* Cu4Ga3AlTe8 (space group No. 5), point defect H_i: the study of a defect (r2SCAN+rVV10, against HSE06's band edges) defect's formation energy in mid-gap, under the growth that favours it 1.76 eV